Simulation summary

With r2SCAN+rVV10, we obtain for NH2 on an initially clean (010) face of NiSi, orthorhombic Pnma cell, shortest axis b (molecular adsorption, coverage 0.89 nm⁻²) (remark: the thin slab distorts; the surface is metastable, as it has a lower form) a length of the shortest adsorbate-to-surface N-Si bond of 1.71 Å and a largest change in N-H bond length on adsorption of -0.019 Å.